crystal	system	method	remark	nuclear quadrupole coupling constant C_Q of ¹⁷O [MHz]	η (EFG)
amorphous InGaZnO₄ quenched at 3 K/ps	O atom (neighbours Zn at 1.96 Å (which has 4 O), In at 2.04 Å (4 O), In at 2.13 Å (6 O), Zn at 2.15 Å (3 O); 2.62 Å from the defect) at an O vacancy (charge 0; the missing O was bonded to 1 In, 1 Ga and 2 Zn; nearest metals Zn at 1.7 Å, Ga at 1.8 Å, Zn at 2.3 Å, In at 2.4 Å and Zn at 2.9 Å)	HSE06 on r2SCAN geometries	such values missed their lab check; a learned potential made the glass	-3.68	0.76